Simulation summary

Within rev-vdW-DF2//r²SCAN+rVV10, SiMe3Cl adsorbed on a free monolayer of MoSe2 (adsorbed without dissociation, 0.66/nm²) (remark: not checked against measurements) is found to have an adsorption energy (negative if bound) of -0.35 eV.

MoOF4 on O/Mo(110) at an O precoverage of 10.7 atoms/nm² (simulation cell of 1.12 nm² in the surface plane) was studied in optB88-vdW//rev-vdW-DF2 (remark: the same calculation in rev-vdW-DF2 missed its lab check on clean surfaces; the layer rearranges into a higher form than its reference, and a lower one may exist; an adsorbed state may be short-lived; the layer has a lower arrangement that the search missed), where its adsorption energy E_ads (negative = bound) equals -1.65 eV.

Within HSE06-D3//r²SCAN+rVV10, octafluorocyclobutane adsorbed on hydroxylated bixbyite In2O3(111), with 3.4 bridging OH per nm² (coverage 0.56 per nm², intact) (remark: not checked against measurements) is found to have an adsorption energy (negative if bound) of -0.42 eV.

RhCp(CO)2 adsorbed on Rh(211) precovered with 7.3 CO per nm² (1.78 nm² cell) was studied in r²SCAN+rVV10//rev-vdW-DF2 (remark: the same calculation in rev-vdW-DF2 missed its lab check on clean surfaces; the slab's lower magnetic state isn't used), where its adsorption energy E_ads (negative = bound) equals -4.11 eV.